CuSn2Sb (R-3m), on the lattice of AuSn2Sb by WC => computed band gap E_g 0.0 eV
RuIn3 (P42/mnm), +2.4% uniaxial strain along [110] by HSE06 => computed band gap E_g 0.5 eV
GaBP2 (P-4m2), [001] axis strained uniaxially by +1% by HSE06 => computed band gap E_g 1.1 eV
Ni3SnN (Pm-3m) by HISS => computed band gap E_g 0.0 eV
HgZnSe2 (I-42d) by MS-B86bl => computed band gap E_g 0.2 eV
manganese(III) fluoride (MnF3) (Pm-3m) by r2SCAN+rVV10 => computed band gap E_g 0.0 eV
Hf3TaRh2 (P4/mmm) by WC => computed band gap E_g 0.0 eV
TaTi3C4 (Cmmm) by r2SCAN => computed band gap E_g 0.0 eV